DFT results

trigonal In₄C [P3̄m1] by r2SCAN -> volume 25 Å³/atom